DFT results

r2SCAN+U run on calcium nickel oxide Ca6Ni5O15 (space group P2_1), evaluated at temperature T = 300 K finished: median group velocity of heat-carrying phonons along the direction of highest thermal conductivity = 3.2 km s⁻¹, median τ of heat-carrying phonons along the κ_max direction = 3.8 ps
r2SCAN meta-GGA run on AgSi2BO6 (space group C2/c), evaluated at temperature T = 600 K finished: median speed of heat-carrying phonons along the lowest-κ direction = 1.8 km s⁻¹, median τph (heat carriers, lowest-κ direction) = 0.41 ps
r2SCAN+rVV10 run on calcium indium arsenide Ca3In2As4 (space group Pnnm), evaluated at temperature T = 600 K finished: median group velocity of heat-carrying phonons along the direction of highest thermal conductivity = 1.9 km s⁻¹, median τ of heat-carrying phonons along the κ_max direction = 3.6 ps
r2SCAN+rVV10 run on scandium sesquiselenide (space group R-3m), evaluated at temperature T = 300 K finished: median group velocity of heat-carrying phonons along the direction of highest thermal conductivity = 1.9 km s⁻¹, median τ of heat-carrying phonons along the κ_max direction = 12 ps